Simulation summary

* ordered ZnS0.8Te0.2 (Cm): HSE06@PBE calculated largest gap near EF 1.048 eV, calculated HOMO-LUMO gap 1.048 eV
* layered hexagonal AlN, point defect C_N, site fraction 1/24: DFT-r2SCAN calculated largest gap near EF 3.129 eV, calculated HOMO-LUMO gap 0.526 eV [measured: undoped AlN (P63mc): band gap 6.0 eV (direct)]
* GaAlN2 (P3m1), P substituting for N (next to 3 Al and 1 Ga), 1 in 18: HSE06@PBE calculated largest gap near EF 3.482 eV, calculated HOMO-LUMO gap 3.482 eV
* ScNbN2Br2, sheet: HSEsol calculated largest gap near EF 1.601 eV, calculated HOMO-LUMO gap 1.601 eV